With r2SCAN, we obtain for Ba3Pt2Zn9 in Immm an electric field gradient (EFG) V_zz at platinum nuclei of 24.5 ×10²¹ V/m² and a Pt quadrupolar asymmetry parameter η_Q of 0.04.